r2SCAN gives the neutral point defect C_i in ruthenium dioxide in P42/mnm (24-atom supercell) a DOS near EF (about ±0.4 eV) of 0.454 states/eV per atom. PBE+D3(BJ) predicts that a nanosheet of BiSbTe3 in P2/m (1L) has an energy of cleavage of 0.47 J m-2. PBE predicts that a (010)-oriented vanadium-gallium surface in Cmmm (8.3 Å thick film) has an average distance from each atom to its closest neighbor of 2.536 Å, a slab thickness d between the centres of the outermost atoms of 6.652 Å and a minimum interatomic distance of 2.459 Å. LAK gives the (010) surface of SnSi2Ge3 in Imm2 (12.1 Å film, hydrogen-capped) a theoretical VBM–CBM gap of 1.09 eV. PBEsol0 predicts that In2Ga4P3As3 in Cm has a theoretical VBM–CBM gap of 1.90 eV. PBEsol gives Ca2Cl3F in Pn-3m a hole conductivity effective mass (directional harmonic mean) of 0.897 m_0 and a highest Γ-point phonon frequency of the simulation cell of 264.6 cm-1. HSE06@PBE predicts that a (11-20)-oriented HgAs2O6 surface in P-31m (5.0 Å thick film) has a theoretical minimum direct band gap of 4.340 eV. PBEsol predicts that Cd2Hg2TeSe3 in P3m1 has a density of 6.841 g/cc, an average distance from each atom to its closest neighbor of 2.671 Å, an a-axis lattice constant of 8.791 Å, a unit cell dimension c of 7.186 Å, a mean bond length at the Te site for 4-fold coordination of 2.796 Å and a mean bond length at the Se site for 4-fold coordination of 2.660 Å. PBEsol gives a (11-20)-oriented ordered In0.5Ga0.5Te surface in R-3m (6.3 Å thick film) a surface energy of 0.40 J m-2. PBE gives the neutral point defect C_i in TiNbRu4Al2 in R-3m (32-atom supercell) a largest displacement magnitude among host-lattice atoms of 0.413 Å. PBE predicts that CoIr in P4/nmm has a DOS near EF (about ±0.4 eV) of 1.239 states/eV per atom, an electron spin polarization in an energy window around EF of -33.73 % and a largest atomic spin magnetic moment of 1.740 Bohr magnetons. PBE gives ordered Ta0.75Nb0.25 in Cmmm an incompressibility of 189 GPa. LDA predicts that LiY3S3Te2 in P-62m has a cell volume per atom of 36.5 Å³ per atom. HSE06@PBE gives a (100)-oriented K2PtH4 surface in I4/mmm (14.2 Å thick film) an electron affinity χ of 2.23 eV. r2SCAN+D3(BJ) predicts that ordered Hf0.75Zr0.25Se2 in C2/m has a formation energy per atom of -1.57 eV per atom. PBEsol predicts that a (001) slab of AuGa (≈9 Å thick, Ga → In substitution at the outermost Ga sites) has an average distance from each atom to its closest neighbor of 2.646 Å, a thickness d from the bottommost to the topmost atom of 9.519 Å and a nearest-neighbour distance from a substitution site to the rest of the slab of 2.803 Å.